Simulation summary

Mg3Rh3Sn (R-3m) by DFT (r2SCAN) → mean Bader charge (Mg) 1.57 e, mean Bader charge (Rh) -1.63 e, mean Bader charge (Sn) 0.20 e
C14H10ClP (P2_1) by r2SCAN+rVV10 → mean Bader charge (C) -0.09 e, mean Bader charge (H) 0.06 e, mean Bader charge (P) 1.18 e, mean Bader charge (Cl) -0.60 e
CoPt9Sn2 (P4/mmm) by DFT (r2SCAN) → mean Bader charge (Co) 0.82 e, mean Bader charge (Pt) -0.37 e, mean Bader charge (Sn) 1.24 e
Ba4IrAu (I4/mcm) by DFT (r2SCAN) → mean Bader charge (Ba) 0.99 e, mean Bader charge (Ir) -2.22 e, mean Bader charge (Au) -1.76 e
K4Na3AgCl8 (R-3m) by r2SCAN+rVV10 → mean Bader charge (K) 0.84 e, mean Bader charge (Na) 0.88 e, mean Bader charge (Ag) 0.61 e, mean Bader charge (Cl) -0.83 e
LaAu2Zn4 (P4_2/mnm) by DFT (r2SCAN) → mean Bader charge (La) 1.61 e, mean Bader charge (Au) -1.22 e, mean Bader charge (Zn) 0.21 e
Ca2Pd7ZnP3 (I-4m2) by DFT (r2SCAN) → mean Bader charge (Ca) 1.44 e, mean Bader charge (Pd) -0.30 e, mean Bader charge (Zn) 0.52 e, mean Bader charge (P) -0.43 e
CrMoF6 (R-3) by r2SCAN+U → mean Bader charge (Cr) 2.09 e, mean Bader charge (Mo) 2.24 e, mean Bader charge (F) -0.72 e
TlMnSn2Cl8 (P-1) by r2SCAN+U+rVV10 → mean Bader charge (Tl) 0.80 e, mean Bader charge (Mn) 1.59 e, mean Bader charge (Sn) 1.35 e, mean Bader charge (Cl) -0.64 e
BaW16O42(P2O7)2 (C2/m) by r2SCAN+U → mean Bader charge (Ba) 1.73 e, mean Bader charge (W) 3.15 e, mean Bader charge (P) 3.92 e, mean Bader charge (O) -1.21 e
Ni2RhSn4 (R-3m) by DFT (r2SCAN) → mean Bader charge (Ni) -0.46 e, mean Bader charge (Rh) -0.76 e, mean Bader charge (Sn) 0.42 e
Y2IrPt3Ga4 (P-4m2) by DFT (r2SCAN) → mean Bader charge (Y) 1.86 e, mean Bader charge (Ir) -1.05 e, mean Bader charge (Pt) -1.49 e, mean Bader charge (Ga) 0.45 e
Cs2PbMnBr6 (P-3m1) by r2SCAN+U+rVV10 → mean Bader charge (Cs) 0.87 e, mean Bader charge (Pb) 1.15 e, mean Bader charge (Mn) 1.34 e, mean Bader charge (Br) -0.70 e
Ti2MoAl (P4/mmm) by DFT (r2SCAN) → mean Bader charge (Ti) 1.05 e, mean Bader charge (Mo) -1.34 e, mean Bader charge (Al) -0.76 e
Au8Al2Si (Immm) by DFT (r2SCAN) → mean Bader charge (Au) -0.59 e, mean Bader charge (Al) 1.87 e, mean Bader charge (Si) 0.99 e
Cs7O (P-6m2) by DFT (r2SCAN) → mean Bader charge (Cs) 0.21 e, mean Bader charge (O) -1.45 e
BaPd6Ge4 (P-6m2) by DFT (r2SCAN) → mean Bader charge (Ba) 1.24 e, mean Bader charge (Pd) -0.33 e, mean Bader charge (Ge) 0.19 e
RaEuF5 (C2/c) by DFT (r2SCAN) → mean Bader charge (Ra) 1.78 e, mean Bader charge (Eu) 2.32 e, mean Bader charge (F) -0.82 e
Zr5Ir2 (C2/c) by DFT (r2SCAN) → mean Bader charge (Zr) 1.20 e, mean Bader charge (Ir) -2.99 e
ZrTi2Au6 (C2/m) by DFT (r2SCAN) → mean Bader charge (Zr) 1.84 e, mean Bader charge (Ti) 1.52 e, mean Bader charge (Au) -0.81 e
LaYCo8B2 (P6/mmm) by DFT (r2SCAN) → mean Bader charge (La) 1.34 e, mean Bader charge (Y) 1.67 e, mean Bader charge (Co) -0.25 e, mean Bader charge (B) -0.52 e
CaYCuTe3 (P21/m) by r2SCAN+rVV10 → mean Bader charge (Ca) 1.48 e, mean Bader charge (Y) 1.85 e, mean Bader charge (Cu) 0.13 e, mean Bader charge (Te) -1.15 e
Au3Sn2 (P-3m1) by DFT (r2SCAN) → mean Bader charge (Au) -0.53 e, mean Bader charge (Sn) 0.79 e
Ti2Pt2In (P4_2/mnm) by DFT (r2SCAN) → mean Bader charge (Ti) 1.55 e, mean Bader charge (Pt) -1.62 e, mean Bader charge (In) 0.14 e